optB86b-vdW on r2SCAN geometries predicts that an iridium-on-platinum substitution in PtAl2 in Fm-3m (rich limits set by the pure elements or spontaneous vacancies, ignoring other compounds) (remark: not checked against measurements) has a solution energy (Pt-rich, Ir from bulk Ir) of 0.56 eV and a solution energy (Al-rich, Ir from bulk Ir) of -2.10 eV.
ωB97M-V//r2SCAN+rVV10 predicts that the reaction InCl3(PMe3)* + PMe3(g) → InCl3(PMe3)2* at a top In atom (originally bonded to 5 O) on clean In2O3(111) slab with the bixbyite structure (1.78 nm² cell) (remark: not checked against measurements; a state may be metastable) has a reaction energy of the ligand's uptake of -0.92 eV.
ωB97M-V/SMD//B3LYP-D4 gives Si-C bond rupture in the Si(OH)3-C6H5 model cluster by HF(aq), representing a pristine or plasma-processed low-k film (3 further explicit waters, etchant at 1 mol/L, direct path with no adduct) (remark: this method missed its lab check) an electronic energy of the reactant complex relative to the separated reactants of -36.3 kJ/mol, an electronic energy of the first transition state relative to the separated reactants (H transfer) of 77.3 kJ/mol, an electronic energy of the intermediate relative to the separated reactants (with the bond whole) of 50.2 kJ/mol, an electronic energy of the second transition state relative to the separated reactants (Si-F forms and Si-C breaks) of 60.6 kJ/mol and an electronic energy of the product complex relative to the separated reactants of -158.8 kJ/mol.
LAK on r2SCAN geometries gives GaSb (F-43m) with Si on 3.12% of the Sb sites (5.5×10²⁰ cm⁻³) (periodic array of neutral dopants, at the undoped r2SCAN+rVV10 lattice, no spin-orbit coupling) (remark: not checked against measurements) an energy of the conduction valley at L relative to the band edge (undoped host) of 0.126 eV, a change on doping in the energy of the conduction valley at L relative to the band edge of -0.005 eV, an energy of the conduction valley at 0.81 of the way from Γ to X relative to the band edge (undoped host) of 0.455 eV and a change on doping in the energy of the conduction valley at 0.81 of the way from Γ to X relative to the band edge of -0.006 eV.
DD-r2SCAN predicts that a tellurium-on-oxygen substitution in B4 ZnO (net spin 0 μB at charge +4 and 1 μB at charge +3, in a metastable form at charge +3) (remark: the same atoms are lower as another defect; one charge is never the lowest (negative U); an unsure charge correction) has a transition level above valence band (+4/+3) of 0.80 eV and a transition level below conduction band (+4/+3) of 2.55 eV.
PBEsol on rescaled r2SCAN geometries predicts that the Ti-S pair (Ti on Mo's site and S on Mo's site) in Mo in Im-3m (108-site supercell) (remark: not checked against measurements; only an order of magnitude, with no vibrational entropy) has a log10 of the equilibrium pairing constant (the pairs' concentration over the product of the lone atoms', all per host atom, in dilute solution at 100 °C) of 0.8 and a log10 of the equilibrium pairing constant (the pairs' concentration over the product of the lone atoms', all per host atom, in dilute solution at 400 °C) of 0.4.
G0W0@ωB97X-D3(BJ)//ωB97X-D3(BJ) gives gaseous InMe2(vinyl) (name: dimethyl(vinyl)indium) a binding energy of occupied level 1 (counted from the highest, with levels of like energy grouped) of 9.4 eV.
rev-vdW-DF2//r2SCAN+rVV10 predicts that the etch step *Ga + *OH + HF(g) + H2O(g) → *Ga-F + H2O(g) + H2O(g) (HF turning OH into H2O, with H2O as the proton's relay) on Ga2O3(010) (β phase) with a hydroxylated surface of 5.8 terminal and 5.8 bridging OH per square nanometre (1.37 nm² cell) (remark: not checked against measurements; a barrierless path may exist; a higher saddle may lie on the way; the saddle covers only a later part of the step) has an activation barrier (from the start of the path) of 0.04 eV and a transition-state energy (relative to the separated reactants) of -1.56 eV.